Simulation summary

According to r2SCAN on HSE06 geometries, a substitutional Al impurity at the Ge site in rutile GeO2 (charge 0, spin 1/2, about Cs symmetry, nucleus: Ge with 6 O at 1.83 to 2.02 Å, 2.02 Å from the atom with the most spin) (remark: the isotropic part lacks core polarization) has a ⁷³Ge Fermi contact hyperfine interaction of 5.58 MHz and an anisotropic ⁷³Ge hyperfine coupling constant b (A∥ = a + 2b) of 0.17 MHz.

According to transition-state theory on optB88-vdW//r2SCAN+rVV10, the reaction [S]* + Ta(NtBu)(NMe2)3 → NMe2* + [S]Ta(NtBu)(NMe2)2* (Ta(NtBu)(NMe2)3 = (tert-butylimido)tris(dimethylamido)tantalum) at a full inhibitor layer of butanethiol (bound by BuSH → C4H9* + S* + ½ H2; 2.7 per nm²) on W (110), bare (lateral cell area 1.48 nm², under 10 Pa of gas) (remark: not checked against measurements; from a constrained structure, not a true saddle; the product can fall back, so it assumes a further step that takes 1 s; the separated products may be too high; with estimated vibrations) has a log10(r_net / s⁻¹) per site at 150 °C, competing reactions neglected of -17.0, a log10(r_net / s⁻¹) per site at 250 °C, competing reactions neglected of -17.4 and a log10(r_net / s⁻¹) per site at 350 °C, competing reactions neglected of -17.6.

At the r2SCAN level, a Mo-site vacancy complexed with a substitutional O impurity at the S site in 2H-MoS2 (P6_3/mmc) (2H polytype, at the measured lattice, charge -2, atom: S with 1 S at 2.04 Å and 2 Mo at 2.40 to 2.42 Å, 1.7 Å from the defect) shows a ground-state partial charge on sulfur from Bader analysis of -0.25 e and a S Bader charge variation ΔQ with respect to the perfect lattice of 0.38 e.

At the HSE06 on r2SCAN+rVV10 geometries level, a vdW bilayer with a WSe2 lower layer and a WSSe upper layer (inner Se, central W, outer S) stacked AbA BaB (stacking sequence read from the bottom up, capital letters denote anions, lattice-matched by strain) (remark: not checked against measurements) shows a valence band maximum at the Γ point with respect to the top-surface vacuum level of -6.042 eV, a proportion of the valence-band-edge state localised in layer 1 from the bottom of 21 %, a proportion of the valence-band-edge state localised in layer 2 from the bottom of 79 %, an EC(K) − E_vac,top of -4.185 eV, a layer-resolved CBM weight (layer 1, numbered bottom to top) of 0.00 % and a layer-resolved CBM weight (layer 2, numbered bottom to top) of 100 %.

At the ωB97M-V//ωB97X-D3(BJ) level, gaseous Rh(O)H2⁺ (triplet, rearranged, cation of: dihydridooxorhodium) (remark: the singlet is spin-contaminated, so the true gap is probably about twice this) shows a triplet-to-singlet electronic energy change of 0.37 eV.

According to r2SCAN on r2SCAN+rVV10 geometries, a substitutional Hf atom occupying the Nb site at the (11-20) wall between 180° domains in R3c LiNbO3 (Y-type wall, q = -1, defect at (0.5, 0.5, 0.5) in the rhombohedral cell of the paraelectric parent, 82 Å² of wall per defect) (remark: not checked against measurements; uncorrected for its images' field, which can attract the wall) has an activation energy of the single wall step that crosses the defect, taken in the easier direction of 0.114 eV, a harder-direction activation barrier for a domain-wall step across the defect of 0.115 eV, an Ea for domain-wall motion past the defect (overall, easy direction) of 0.334 eV and an overall energy barrier for the domain wall to pass the defect, harder direction of 0.335 eV.

According to ωB97M(2) with measured sublimation enthalpies and rev-vdW-DF2's formation energy of the solid, the reaction NbH3Cp2(g) + 2 Si2H6(g) → NbSi2(s) + 2 cyclo[CH(SiH3)CHCHCHCH](g) + 9/2 H2(g) (remark: the same calculation in ωB97M-V missed its lab check) has a reaction enthalpy at 298 K of -1.25 eV.

At the ωB97M-V//r2SCAN+rVV10 level, the reaction O-[C3H9Si]* + Hf(MeCp)2Me2 → O-Hf(MeCp)2Me* + [C3H9Si]Me (Hf(MeCp)2Me2 = dimethylbis(methylcyclopentadienyl)hafnium) at a full inhibitor layer of (dimethylamino)trimethylsilane (bound by SiMe3(NMe2) + H* → SiC3H9* + C2H7N; 2.8 per nm²) on a-SiO2 (4.1 OH/nm²) (1.45 nm² surface unit cell) (remark: not checked against measurements; a higher saddle may lie on the way; one patch of a glass that a learned potential made; the slab has a lower form) shows a transition-state energy relative to the separated reactants of 2.33 eV and a surface reaction barrier starting from the adsorbed state of 3.07 eV.

At the HSE06 level, Cu in an interstitial position complexed with a substitutional Zn impurity in Si (charge +1, spin 1, about C3v symmetry, nucleus: Si with 4 Si at 2.35 to 2.38 Å and 1 Cu at 2.55 Å, 2.35 Å from the atom with the most spin, mean of 3 alike) (remark: the ground state is unsure; probably depends on the cell's size; the isotropic part lacks core polarization) shows an isotropic ²⁹Si hyperfine parameter A_iso of 5.44 MHz and an anisotropic part b of the silicon-29 hyperfine interaction (where A∥ = a + 2b) of -1.00 MHz.

According to r2SCAN ΔSCF on r2SCAN+rVV10 geometries, a C atom (bonded to 2 H, O and C) of intact adsorbed BuOH on bare (110)-oriented molybdenum surface (θ = 0.89 nm⁻²) (remark: its lab check passed, but had no case like this) has a C 1s core-level binding energy (CLBE, Fermi-level reference, aligned to one measured peak) of 286.82 eV.

At the HSE06 level, an O-site vacancy complexed with a substitutional Hf impurity at the In site in InGaZnO4 (P2/m) (ordered cations, In-site coordination 6 O (2.19 Å mean) and O-site coordination 3 In + 1 Zn (2.12 Å mean), magnetic moment 1 μB at charge +2 and 0 μB at charge +1, metastable structure in charge state +2) (remark: one charge is never the lowest (negative U); the pair isn't bound at some charges; one vibration describes it poorly; such values missed their lab check) shows a dimensionless Huang–Rhys coupling constant S for the defect relaxing in charge state +2 from its charge +1 geometry of 59, a ħω_eff, charge state q = +2, along the +2/+1 configuration coordinate of 18 meV, a dimensionless Huang–Rhys coupling constant S for the defect relaxing in charge state +1 from its charge +2 geometry of 43, a ħω_eff, charge state q = +1, along the +2/+1 configuration coordinate of 19 meV and a photoluminescence linewidth at 0 K for recombination of a valence-band hole with the defect in charge state +1 of 0.43 eV.

At the PBEsol level, W_6 cluster on the clean Ti-terminated TiN(111) surface (most stable three-dimensional or standing geometry) (remark: the slab's magnetism may be an artefact) shows a r_min(W-W) within the cluster of 2.40 Å, a d_min to surface Ti of 2.55 Å, a Σq_Bader over the cluster atoms of -2.74 e, a net Hirshfeld spin moment of the cluster of 0.0 μB and a cluster–support adhesion energy, E_adh (gas-phase cluster fixed in the adsorbed geometry as reference, positive for binding) of 18.66 eV.

At the HSE06-D3(BJ)//r2SCAN+rVV10 level, the etch step (*N)2(*NH)SiF + HF(g) + H2O(g) → (*N)2SiF2···*NH2 + H2O(g) (HF adding across the Si-N back bond (to *NH), with H2O as the proton's relay; biaxially strained by +4%) on β-Si3N4(0001) (NH2: 6.0 nm⁻², NH: 6.0 nm⁻²) (1.62 nm² supercell) (remark: not checked against measurements) shows a simultaneous adsorption energy of both reactant molecules (below zero when bound) of -1.17 eV, an energy of the separated products relative to the separated reactants of 0.09 eV, a final-state energy relative to the separated reactants (products still adsorbed) of -0.48 eV and a desorption energy E_des of the volatile product of 0.57 eV.

According to RPBE//rev-vdW-DF2, CH2N(CH2)NH2* → CH2NCH2* + NH2* on Ir(111) has a reaction barrier measured from the adsorbed reactant of 1.13 eV.

At the scalar-relativistic r2SCAN level, an isolated neutral Fe–In atom pair (putative electronic ground state) shows an energy difference ΔE between the second-lowest and lowest electronic configurations found at a separation of 0.45 Å of 0.06 eV, an energy difference ΔE between the second-lowest and lowest electronic configurations found at a separation of 0.8 Å of 0.93 eV, an energy difference ΔE between the second-lowest and lowest electronic configurations found at a separation of 0.9 Å of 0.07 eV, an energy difference ΔE between the second-lowest and lowest electronic configurations found at a separation of 1 Å of 0.59 eV, an energy difference ΔE between the second-lowest and lowest electronic configurations found at a separation of 1.1 Å of 0.17 eV and an energy difference ΔE between the second-lowest and lowest electronic configurations found at a separation of 1.2 Å of 0.36 eV.

According to a collision-limit estimate on r2SCAN-D4//PBE0-D3(BJ), the gas-phase reaction CuCl(PMe3) → CuCl + PMe3 (remark: not checked against measurements) has a maximum possible log10 k∞ at 200 °C, k∞ in s⁻¹ of -9.9, a maximum possible log10 k∞ at 300 °C, k∞ in s⁻¹ of -5.1 and a maximum possible log10 k∞ at 400 °C, k∞ in s⁻¹ of -1.7.

At the HSE06 level, a substitutional La impurity at the Hf site in monoclinic HfO2 (charge +1, spin 1, about C1 symmetry, nucleus: O with 1 O at 2.10 Å and 4 Hf at 2.20 to 2.45 Å, 2.1 Å from the atom with the most spin) (remark: a lower, rearranged state exists) shows a Fermi contact hyperfine coupling a_iso of ¹⁷O of -37.3 MHz, an anisotropic ¹⁷O hyperfine coupling constant b (A∥ = a + 2b) of -36.4 MHz, an eQV_zz/h at the ¹⁷O nucleus of -7.12 MHz, a η_EFG of 0.06, an integrated spin magnetization in the atom's Voronoi volume of 0.447 electrons and a s-orbital spin population in the atom's PAW sphere of 0.012 electrons.

At the transition-state theory on optB88-vdW//r2SCAN+rVV10 level, the reaction [C4H9S]* + CoCp(CO)2 → C5H5* + [C4H9S]Co(CO)2 (CoCp(CO)2 = dicarbonyl(cyclopentadienyl)cobalt) at a full inhibitor layer of butanethiol (bound by BuSH → C4H9S* + ½ H2; 5.7 per nm²) on Ru (0001), bare (lateral cell area 1.57 nm², under 10 Pa of gas) (remark: not checked against measurements; a higher saddle may lie on the way; an inhibitor lifts off the surface, over an unknown barrier; from a constrained structure, not a true saddle; includes a rearrangement of the surface; other bonds change too; the products lie above the transition state; the top may be a constrained point on the way into the layer; with estimated vibrations) shows a log10(r_net / s⁻¹) per site at 150 °C, competing reactions neglected of -26.1, a log10(r_net / s⁻¹) per site at 250 °C, competing reactions neglected of -21.4 and a log10(r_net / s⁻¹) per site at 350 °C, competing reactions neglected of -18.2.

According to LAK + Boltzmann transport with a constant mean free path, Mo3Sb7 (Im-3m) (geometry optimized at the r²SCAN level) (remark: the same calculation in r2SCAN missed its lab check) has a weak-field ordinary Hall coefficient at 295 K of 1.37 ×10⁻¹⁰ m³/C.

At the optB88-vdW//r2SCAN+rVV10 level, HfCl4 adsorbed on a full inhibitor layer of aniline (bound by aniline → C6H6N* + H*; 4.5 per nm²), less one molecule per cell, on bare C54-TiSi2(001) (1.57 nm² cell) (remark: not checked against measurements; the slab has a lower form) shows an E_ads of the molecule (negative = bound) of -0.91 eV.

At the r2SCAN level, RuAl (Pm-3m) (in shear on (110) along [001], other stresses relaxed) (remark: run without spin, though a magnetic state lies lower at the highest stress; past the first instability in r2SCAN) shows a shortest interatomic distance d(Ru–Al) at the highest stress for pairs that were neighbours before straining of 2.44 Å, a d_max(Ru–Al) at peak stress over pairs that are neighbors at zero strain of 3.00 Å, a shortest Ru–Ru bond length at peak stress among bonds present in the unstrained crystal of 2.96 Å, a max. Ru-Ru interatomic distance at max. stress (zero-strain neighbor list) of 3.09 Å, a shortest Al–Al bond length at peak stress among bonds present in the unstrained crystal of 2.96 Å and a max. Al-Al interatomic distance at max. stress (zero-strain neighbor list) of 3.09 Å.

According to rev-vdW-DF2, a vacancy of Ga in free-standing monolayer GaSe (remark: its spin or shape changed in this method; such values missed their lab check) has a charge-state transition level (1−/2−) referenced to the VBM of 2.58 eV, a charge-state transition level (1−/2−) under the CBM of -0.72 eV and a vacuum-aligned ε(-1/-2) of -3.44 eV.

According to ωB97X-D3(BJ), gaseous MoCl(OH) (name: chloro(hydroxo)molybdenum) has a Hirshfeld partial charge on molybdenum of 0.50 e, a Hirshfeld partial charge on chlorine of -0.29 e, a net Hirshfeld charge of the hydroxide ligand of -0.22 e, a spin population (Hirshfeld) of the molybdenum atom of 3.76, a spin population (Hirshfeld) of the chlorine atom of 0.13 and a Hirshfeld spin population of the OH ligand of 0.11.

According to LAK on r2SCAN geometries, an O atom (neighbours Ga at 1.81 Å (which has 3 O), Zn at 1.99 Å (4 O), In at 2.10 Å (6 O); 2.8 Å from the defect) at an O vacancy (charge +1; the missing O was bonded to 2 Ga and 1 Zn; nearest metals Ga at 1.5 Å, Ga at 1.8 Å, Zn at 2.0 Å, In at 3.2 Å and Zn at 3.2 Å) in amorphous In-Ga-Zn-O (In:Ga:Zn = 1:1:2) (remark: not checked against measurements; a learned potential made the glass; the structure isn't a minimum in HSE06; this form is never the stable one in HSE06) has an oxygen-17 isotropic hyperfine coupling (HFC) of -23.9 MHz, a principal ¹⁷O HFCC (smallest in magnitude) of -12.4 MHz, an intermediate-magnitude principal value of the ¹⁷O hyperfine tensor of -13.1 MHz and a largest-magnitude principal component of the oxygen-17 hyperfine interaction of -46.2 MHz.

According to ωB97M-V//ωB97X-D3(BJ), the oxidative addition reaction [Ir(acac)] + H2 → [IrH2(acac)] in the gas phase (acac: acetylacetonate) (remark: this method missed its lab check on transition metals' reaction enthalpies) has an enthalpy change of the reaction at 298 K of -193.3 kJ mol⁻¹, a ΔGr at 1 bar and 100 °C of -153.2 kJ mol⁻¹, a ΔGr at 1 bar and 200 °C of -142.1 kJ mol⁻¹, a ΔGr at 1 bar and 300 °C of -130.9 kJ mol⁻¹ and a ΔGr at 1 bar and 400 °C of -119.7 kJ mol⁻¹.

According to r2SCAN, a substitutional Ge impurity at the N site in AlN (μ_tot(q = +3) = 2 μB, μ_tot(q = +2) = 3 μB) (remark: one charge is never the lowest (negative U); a lower electronic state was found; such energies were too low in their lab check) has a vertical emission energy for radiative electron capture at charge state +3 of 2.04 eV and a vertical hole photoionization energy of the defect in charge state +3 of 2.86 eV.

According to rev-vdW-DF2, the reaction Al(CH3)2Cl* → Al(CH3)Cl* + CH3* on Al-terminated γ-TiAl(110) (remark: this method puts whole depositions too far uphill) has a ΔEr (each adsorbed species calculated separately) of 0.01 eV.

According to LDA on r2SCAN geometries, slip by 1/3[-1100] on (0001) in SiC (P63mc) (4H polytype, in the glide set, with 2×10²⁰ free holes per cm³) (remark: not checked against measurements) has an unstable stacking energy, atoms relaxed only perpendicular to the fault plane of 2970 mJ/m² and a GSFE at full slip (normal relaxation only) of 17.6 mJ/m².

At the r2SCAN-D4//ωB97X-D3(BJ) level, the gas-phase dissociative electron attachment e⁻ + TiCpH → TiH⁻ + Cp (remark: not checked against measurements) shows a reaction threshold energy from thermochemistry at 0 K of 3.62 eV.

According to r2SCAN+rVV10, polar orthorhombic HfO2 (space group 29) with cation-site Sr at 6.25% and compensating O vacancies on 3.12% of the O sublattice ((001) film, in-plane biaxial strain 0%, a single quasi-random Hf30Sr2O62 configuration) has an average Bader charge of Sr of 1.59 e, an average Bader charge of Hf of 2.72 e and an average Bader charge of O of -1.37 e.

According to PBEsol on r2SCAN geometries, Co on Si's site in TaSi2 (P6222) (remark: not checked against measurements) has a Co impurity formation energy, referenced to bulk Co and bulk Si of 1.05 eV.

At the r2SCAN on r2SCAN+rVV10 geometries level, the reaction Si-O + NH3 → Si-NH2 + H-O of one molecule with one Si-O bond in Si22C22O33H66 model of organosilicate glass (SiCOH) with a methyl-to-silicon ratio of 1 (at a typical Si–O–Si linkage of 133°, breaking bond 1.63 Å, target Si bonded to 3 O and 1 C, leaving O to 2 Si) (remark: not checked against measurements; the glass is a bond-switching model) shows an E(pre-reaction complex) − E(empty glass) − E(free molecule) of 0.05 eV.